{"formula": "CdSbO2F", "sg": "P21/m", "case": "ε_[010] = -1%, uniaxial", "xc": "HSE06+D3", "distance from O to its farthest first-shell neighbor [angstrom]": 2.115, "mean ε_trans [%]": 0.561}
{"formula": "zirconium(IV) molybdate (ZrMo2O8)", "sg": "C2/m", "case": "ε_[001] = -1.6%, uniaxial", "xc": "r²SCAN+D3(BJ)", "distance from O to its farthest first-shell neighbor [angstrom]": 1.795, "mean ε_trans [%]": 0.152}
{"formula": "sulfurous anhydride (SO2)", "sg": "P21", "case": "under 1.5 GPa pressure", "xc": "HSE06+D3", "distance from O to its farthest first-shell neighbor [angstrom]": 1.424, "volume change [%]": -14.64}
{"formula": "LaTaN2O", "sg": "Fmmm", "case": "(100) biaxial strain, ε = +1.5%", "xc": "HSE06", "distance from O to its farthest first-shell neighbor [angstrom]": 2.018, "(100) out-of-plane strain [%]": -0.828}
{"formula": "C20H17ClN2O4", "sg": "P1", "xc": "rVV10", "distance from O to its farthest first-shell neighbor [angstrom]": 1.501}
{"formula": "C6H11Cl3O2", "sg": "P21/c", "case": "under 2 GPa pressure", "xc": "HSE06+D3", "distance from O to its farthest first-shell neighbor [angstrom]": 0.992, "volume change [%]": -11.36}
{"formula": "C8H8O2Te2", "sg": "P-1", "case": "under 1.5 GPa pressure", "xc": "r²SCAN+D3(BJ)", "distance from O to its farthest first-shell neighbor [angstrom]": 1.248, "volume change [%]": -9.976}
{"formula": "lead hafnium oxide (PbHfO3)", "sg": "Ima2", "xc": "HSE06", "distance from O to its farthest first-shell neighbor [angstrom]": 2.516}